DFT results

[r²SCAN] zinc blende gallium monoarsenide, Ba_{Ga}, charge state -1, Ba relaxed off-center: barium–arsenic separation (3 closest As atoms neighbouring Ba or its initial position) = 3.01 angstrom, distance r(Ba–As) to the 4th nearest As (counting atoms neighbouring Ba or its site before relaxation) = 3.03 angstrom